Within B2GP-PLYP-D3(BJ)//ωB97X-D3(BJ), the gas-phase reaction e + AlFBr₂ → AlFBr + Br⁺ + 2e (remark: not checked against measurements) is found to have a thermodynamic threshold (T = 0 K) of 15.85 eV. Within ωB97M-V//ωB97X-D3(BJ), the gas-phase dissociative electron attachment e⁻ + B(CH2SiMe3)Cl2 → B(CH2SiMe3)Cl + Cl⁻ (remark: not checked against measurements) is found to have a thermodynamic threshold (T = 0 K) of 1.73 eV. the gas-phase reaction e + TaOBr → TaBr + O⁺ + 2e was studied in ωB97M-V//ωB97X-D3(BJ) (remark: not checked against measurements; a ground state's spin is unsure), where its thermodynamic threshold (T = 0 K) equals 21.51 eV. Within r2SCAN-D4//ωB97X-D3(BJ), neutral loss of H₂O on electron ionization of gaseous Co(CO)₂(NO)(OH₂) (products: Co(CO)₂(NO)⁺ + H₂O + 2 e⁻) (remark: not checked against measurements) is found to have a thermodynamic threshold (T = 0 K) of 8.71 eV.